Calculated properties

formula	space group	functional	random-phase approximation (RPA) formation energy E_f normalized per N atom [eV]
c-boron nitride	-	derived from the RPA on formation and cohesion (on PBEsol's orbitals)	-2.55
LiMoN2	P63/mmc	derived from the RPA on formation and cohesion (on PBEsol's orbitals)	-0.95
CrMg3N4	Pmn21	derived from the RPA on formation and cohesion (on PBEsol's orbitals)	-1.46
BeN2Sr2	I4/mmm	derived from the RPA on formation and cohesion (on PBEsol's orbitals)	-2.29